{"formula": "V2O3F3", "sg": "P1, no. 1", "case": "niobium-on-vanadium substitution (site 1 of 4), 1 of 12 replaced", "xc": "SOGGA", "net spin moment of the cell [μB]": 6, "largest spin moment on one atom [μB]": 0.920}
{"formula": "K4Ag2Au2Se3S", "sg": "Imm2", "xc": "HSE06", "volume [Å³ per atom]": 27}
{"formula": "Pd3Mg2Sb", "sg": "P-3m1, no. 164", "xc": "vdW-DF3-opt1", "density of states within about 0.4 eV of the Fermi level [states/eV per atom]": 0.346}
{"formula": "In3CuPd2La3", "sg": "P-62m, no. 189", "xc": "SG4", "density of states within about 0.2 eV of the Fermi level [states/eV per atom]": 0.666}
{"formula": "Co4ZrP2 (001)", "sg": "P42/mnm, no. 136", "case": "3.5 Å thick", "xc": "r2SCAN", "density of states within about 0.2 eV of the Fermi level [states/eV per atom]": 0.430, "spin polarisation near the Fermi level [%]": -97.99, "largest spin moment on one atom [μB]": 1.688}
{"formula": "NiBi4", "sg": "P4/nbm", "case": "(100) surface, 9.7 Å film", "xc": "HSE06", "remark": "doubtful: it includes the strain energy of another functional's geometry", "surface energy [J/m²]": 0.3}
{"formula": "CdFeGe2O6", "sg": "C2/c", "xc": "PBEsol", "net moment [μB per atom]": 0.4}
{"formula": "WZr2Ge2", "sg": "P4/mbm, no. 127", "case": "niobium-on-zirconium substitution, 1 of 12 replaced", "xc": "r2SCAN+SOC", "remark": "doubtful: it includes the strain energy of another functional's geometry", "substitution energy [eV]": 1.1}
{"formula": "CoPt2Cu", "sg": "P4/mmm", "case": "(110) surface, 7.6 Å film", "xc": "LDA", "work function [eV]": 5.5}
{"formula": "ordered Mg0.25Hg0.75S0.5Te0.5", "sg": "Cm, no. 8", "xc": "r2SCAN", "lattice constant a [Å]": 7.632, "lattice constant b [Å]": 4.402, "lattice constant c [Å]": 14.53, "density [g/cm³]": 6.532, "mean distance to the nearest neighbour [Å]": 2.596, "mean distance from Mg to its nearest neighbour [Å]": 2.433}
{"formula": "SnTe2", "sg": "Pa-3", "case": "(110) surface, 5.3 Å film", "xc": "HSE06", "calculated smallest direct gap [eV]": 1.412}
{"formula": "ordered Rb0.5K1.5NaAs (11-20)", "sg": "P3m1, no. 156", "case": "10.6 Å thick", "xc": "r2SCAN", "surface energy [J/m²]": 0.3}